We ran r²SCAN on Rb2CaSc2Te5 in R3m (remark: the crystal is unstable) and found that its reaction energy for loss of solid Te is 2.28 eV per Te atom.